DFT results

AlN(10-10), with one NH2 on each top Al and one H on each top N, band of the bend of NH bonded to three Al (the 3rd highest in wavenumber of 4 such; one mode per cell) at the reacting site after the step N-H* + SiMe3(NMe2) → N-SiMe3* + HNMe2, 0.9 nm² cell by r2SCAN+rVV10 (remark: not checked against measurements; the product may have lower forms) => out-of-plane IR intensity per cell 15 km/mol
a-In-Zn-O (cation ratio In:Zn = 1:2), O atom (bonded to 2 In and 2 Zn at 1.96 to 2.23 Å), defect-free, quenched sample 1 by r2SCAN with semicore states (remark: such values missed their lab check; a learned potential made the glass) => nuclear quadrupole coupling constant C_Q of ¹⁷O -1.76 MHz
reaction dmbd* → CH3C(CH2)C(CH2)CH2* + H* on Ru/Si-terminated CsCl-type RuSi(110), dmbd: 2,3-dimethylbutadiene by r2SCAN+rVV10//rev-vdW-DF2 (remark: the same calculation in rev-vdW-DF2 missed its lab check) => reaction barrier measured from the adsorbed reactant 0.95 eV, energy of the activated complex relative to the reactant in the gas phase -0.68 eV
reaction Rh(C2H4)2(Cp)* → Rh(C2H4)2* + (Cp)* on Rh(111) by harmonic transition-state theory on RPBE//rev-vdW-DF2 (remark: the path may rise further; only an estimate, as no saddle converged; the reactant is unbound in this method, so this means little) => log10(k<sub>1</sub>/s⁻¹), forward step, T = 200 °C 8.8, log10(k<sub>1</sub>/s⁻¹), forward step, T = 300 °C 9.6, log10(k<sub>1</sub>/s⁻¹), forward step, T = 400 °C 10.2
amorphous In-Ga oxide (In:Ga = 2:1), In atom (bonded to 6 O at 2.12 to 2.28 Å) (the lower in coupling of 2 such), defect-free, quenched sample 1 by LAK on r2SCAN geometries (remark: such values missed their lab check, which had only other elements; a learned potential made the glass; the sign means little, as η is near 1) => quadrupole coupling constant C_Q of ¹¹⁵In -62 MHz
AlHI<sub>2</sub> on Al/Co-terminated CoAl(110) by r2SCAN+rVV10//rev-vdW-DF2 (remark: the same calculation in rev-vdW-DF2 missed its lab check; an adsorbate has partly split; some starts fell apart, so it may be short-lived; the slab's lower magnetic state isn't used) => chemisorption or physisorption energy (negative if bound) -3.85 eV, formation energy (reference species: Al(s), HI(g), H<sub>2</sub>(g)) -5.30 eV
gaseous CH, name: methylidyne by binary-encounter-Bethe (BEB) theory on Hartree-Fock orbitals with an ωB97M-V threshold (remark: not checked against measurements) => total EI cross section (100 eV) 2.43 Å², total EI cross section (200 eV) 1.90 Å², total EI cross section (500 eV) 1.10 Å², total EI cross section (1000 eV) 0.660 Å²
monoclinic zirconia (P2<sub>1</sub>/c), Al substituting for Zr, charge +1, spin 1, about C1 symmetry, nucleus: Al with 6 O at 1.85 to 2.10 Å, part of the defect, 2.1 Å from the atom with the most spin by PBEsol on HSE06 geometries (remark: a lower, rearranged state exists; the isotropic part lacks core polarization) => ²⁷Al isotropic hyperfine coupling constant -7.29 MHz, axial hyperfine coupling constant b of ²⁷Al with A∥ = a + 2b 0.25 MHz
Cl segregated to the Ir(111)/Ru(0001) coherent interface, one solute atom per 0.77 nm², matched at 1:1 surface cells, rotated by 0°, Ru strained by 0.5% and 0.5% by GGA-PBEsol (remark: the same calculation in r2SCAN missed its lab check; an idealized interface, with no sites tried inside the Ru; the conductor would break within itself first) => Rice-Wang change in work of separation per solute atom, solute on the Ir fracture surface (negative if embrittling) -5.33 eV
perovskite SrTiO3 with 3 Ba for Sr in 4 formula units, lowest arrangement found, (001) film clamped to the lattice of SrVO3, space group P4mm, pseudocubic axes a ≤ b by GGA-PBEsol (remark: the same calculation in r2SCAN+rVV10 missed its lab check; functionals give different forms of the perovskite cell; for one orientation of the dopants; the cell is polar, so this may be a frozen ferroelectric's response; r2SCAN+rVV10 missed a lab check of how strain shifts anatase's soft mode; omits the quantum motion that keeps real SrTiO3 non-polar) => ω<sub>soft</sub> (E ∥ a) 177 cm-1, soft-mode frequency ω<sub>s</sub> in the b direction 177 cm-1, wavenumber of the soft transverse optical phonon polarised along c 160 cm-1, soft-mode fraction of the ionic dielectric constant along a 0.14, soft-mode fraction of the ionic dielectric constant along b 0.14, proportion of the ionic dielectric response along c arising from the soft phonon 0.56
GaIr<sub>5</sub>Mg<sub>2</sub>B<sub>2</sub> (P4/mbm), r2SCAN structure by r2SCAN + Boltzmann transport with a constant mean free path (remark: this method missed its lab check) => apparent carrier conc. n<sub>Hall</sub> at 295 K (from magnitude of avg. R<sub>H</sub>) 1.87 ×10²² cm⁻³, Hall mobility per nanometre of carrier mean free path (T = 295 K) 2.04 cm2/V·s
aqueous cleavage of the Ga-O bond of Ga(OH)2(H2O)-OSi(OH)3 (a cluster model of a silicate of Ga) by acid hydrolysis with H3O⁺, 3 further explicit waters, etchant at 1 mol/L, hydrolysis by B3LYP-D4/C-PCM (remark: this method missed its lab check; the metal has fewer neighbors than in many solids, so may react far more easily than its film; the metal may hold too few waters; ωB97M-V's barriers on metals are below measured ones; forms with a further bridge, which can be much lower, were left out) => free-energy increase ΔG at 25 °C between the two states identified by ωB97M-V as setting the barrier 40.5 kJ/mol
copper (Cu) (Fm-3m), C_i–S_Cu defect pair, 108-site supercell by PBEsol on rescaled r2SCAN geometries (remark: not checked against measurements; only an order of magnitude, with no vibrational entropy) => base-10 logarithm of the mass-action constant for pair formation at 100 °C (dilute solution, concentrations per host atom) 1.9, base-10 logarithm of the mass-action constant for pair formation at 400 °C (dilute solution, concentrations per host atom) 1.5
Mo(CO)2(NO)* on Mo(110) by RPBE//rev-vdW-DF2 (remark: the same calculation in rev-vdW-DF2 missed its lab check; some starts fell apart, so it may be short-lived) => energy of formation from Mo(s), CH<sub>4</sub>(g), H<sub>2</sub>O(g), NH<sub>3</sub>(g) and H<sub>2</sub>(g) 4.14 eV
amorphous InGaZnO4 (cooled at 270 K/ps), In atom (bonded to 6 O; 3.87 Å from the defect) at an O vacancy (charge +2; the missing O was bonded to 1 In and 3 Zn; nearest metals Zn at 1.9 Å, Zn at 2.1 Å, In at 2.6 Å, Zn at 2.9 Å and Ga at 3.3 Å) by LAK on r2SCAN geometries (remark: such values missed their lab check, which had only other elements; a learned potential made the glass; includes a lasting rearrangement of the glass) => quadrupole coupling constant C_Q of ¹¹⁵In 259 MHz
Lu-substituted AlN in the layered hexagonal phase, kept flat, with Lu at 16.7% cation-site occupancy, clamped to the wurtzite phase's (0001) plane at 0% biaxial strain, one quasi-random Al40Lu8N48 cell by DFT-LDA (remark: not checked against measurements) => lattice parameter a 3.189 angstrom, cell length c 4.492 angstrom
fragmentation of a free PH molecule into atomic phosphorus and the H⁻ anion upon electron capture by ωB97M-V//ωB97X-D3(BJ) (remark: not checked against measurements) => 0 K thermochemical threshold energy 2.34 eV
gaseous TaF5⁻, doublet, anion of: tantalum pentafluoride by ωB97X-D3(BJ) => charge on the Ta atom from Hirshfeld population analysis (HPA) 0.60 e, Hirshfeld charge q(F) per atom -0.33 e, Hirshfeld spin population on the Ta atom 0.84, Hirshfeld atomic spin population of each F 0.04
step RuCl2(CO)3* + Al* → RuCl(CO)3* + AlCl* on RuAl(100) with Al termination by optB88-vdW//rev-vdW-DF2 (remark: this method puts whole depositions too far uphill) => ΔE of reaction with adsorbates at infinite separation -0.55 eV
gas-phase reaction GeCl2(OH)2 → GeCl(OH)2 + Cl by a collision-limit estimate on r2SCAN-D4//PBE0-D3(BJ) (remark: not checked against measurements) => upper-bound log10 k(p→∞) at 200 °C, with k in s⁻¹ -24.8, upper-bound log10 k(p→∞) at 300 °C, with k in s⁻¹ -17.5, upper-bound log10 k(p→∞) at 400 °C, with k in s⁻¹ -12.4
gaseous [InH3]2, name: indium trihydride dimer by ωB97M-V//ωB97X-D3(BJ) => cation ΔE<sub>relax</sub> (neutral geometry → loosely bound fragments) -2.80 eV
amorphous SiBCN with 8% H (modelled as Si28B24N54C8H10), reaction Si-C + HF → Si-F + H-C of one molecule with one Si-C bond, at one 2.01 Å bond picked as typical, with the attacked Si bonded to 2 N and 2 C, and the leaving C to 4 Si at angles of 91°, 115° and 117° to the bond, before the molecule comes by r2SCAN+rVV10 (remark: the glass is a bond-switching model) => Bader effective charge of the Si being attacked 2.88 e, Bader charge on the leaving C atom -2.67 e
an O vacancy in amorphous In-Ga-Zn oxide (In:Ga:Zn = 1:1:4), 156-atom sample no. 3 by HISS + transition-state theory with r2SCAN prefactors (remark: a learned potential made the glass; not checked against measurements; the highest saddle's energy is only estimated) => log10 D (cm²/s) at 100 °C, E<sub>F</sub> at the CBM, with trapping in charge state 0 -31.5, log10 D (cm²/s) at 200 °C, E<sub>F</sub> at the CBM, with trapping in charge state 0 -24.9, log10 D (cm²/s) at 300 °C, E<sub>F</sub> at the CBM, with trapping in charge state 0 -20.6, log10 D (cm²/s) at 400 °C, E<sub>F</sub> at the CBM, with trapping in charge state 0 -17.6
the gas-phase dissociative ionization e⁻ + Sb(NH2)2 → Sb(NH2)⁺ + NH2 + 2 e⁻ by CCSD(T)//ωB97X-D3(BJ) (remark: not checked against measurements) => 0 K thermochemical threshold energy 9.90 eV